Computed values

* bixbyite indium oxide, indium-site vacancy, charge +1, spin 1, on the In site with 6 O at a mean 2.19 Å, about C1 symmetry, nucleus: In with 6 O at 2.07 to 2.29 Å, 2.29 Å from the atom with the most spin: PBEsol on HSE06 geometries (remark: a lower, rearranged state exists; the state is in doubt; the isotropic part lacks core polarization) Fermi contact hyperfine parameter a of ¹¹⁵In -53.0 MHz, axial hyperfine parameter b for indium-115 (with A∥ = a + 2b) -0.38 MHz